Computed values

| Crystal | Symmetry | System | Functional | Work function φ [eV] |
|---|---|---|---|---|
| WMo | Cmmm, #65 | (100) facet, 9.5 Å thick film | rev-vdW-DF2 | 4.33 |